[HSE06+BSE] sodium bismuth tungsten oxide NaBiW2O8 (I-4): binding energy of the lowest direct exciton = 0.877 eV, energy of the lowest bright exciton = 3.981 eV, refractive index at 589 nm with excitons = 2.284
[HSE06+BSE] LuScAs2O8 (I-4m2), +4.5% shear strain between [001] and [100] (remark: doubtful): binding energy of the lowest direct exciton = 0.661 eV, refractive index at 589 nm with excitons = 1.975
[HSE06+BSE] Li7O2Cl3 (I4/mmm): binding energy of the lowest direct exciton = 0.828 eV, energy of the lowest bright exciton = 6.079 eV, refractive index at 589 nm with excitons = 1.874
[HSE06+BSE] BeSiN2 (I-42d): binding energy of the lowest direct exciton = 0.389 eV, refractive index at 589 nm with excitons = 2.091
[HSE06+BSE] Mg2TeO5 (Cmcm): binding energy of the lowest direct exciton = 1.016 eV, refractive index at 589 nm with excitons = 1.839
[HSE06+BSE] rubidium yttrium sulfide RbYS2 (P6_3/mmc), +1.5% equibiaxial strain in (10-10): binding energy of the lowest direct exciton = 0.574 eV, energy of the lowest bright exciton = 3.414 eV, refractive index at 589 nm with excitons = 2.376
[HSE06+BSE] Sr2SH2 (P-3m1): binding energy of the lowest direct exciton = 0.676 eV, energy of the lowest bright exciton = 3.349 eV, refractive index at 589 nm with excitons = 2.264
[HSE06+BSE] AsOF (R-3m): binding energy of the lowest direct exciton = 0.626 eV, energy of the lowest bright exciton = 4.300 eV, refractive index at 589 nm with excitons = 2.379
[HSE06+BSE] M'-YTaO4, -0.5% equibiaxial strain in (010): binding energy of the lowest direct exciton = 1.137 eV, energy of the lowest bright exciton = 5.466 eV, refractive index at 589 nm with excitons = 2.186
[HSE06+BSE] zircon-type ScVO4 (I41/amd): binding energy of the lowest direct exciton = 0.768 eV, refractive index at 589 nm with excitons = 2.256
[HSE06+BSE] BaSiF6 (Fm-3m), +3% biaxial strain in the (001) plane: binding energy of the lowest direct exciton = 2.132 eV, refractive index at 589 nm with excitons = 1.371
[HSE06+BSE] cesium strontium bismuth bromide CsSrBiBr6 (P312), +1.6% equibiaxial strain in (11-20): binding energy of the lowest direct exciton = 1.341 eV, energy of the lowest bright exciton = 3.326 eV, refractive index at 589 nm with excitons = 2.046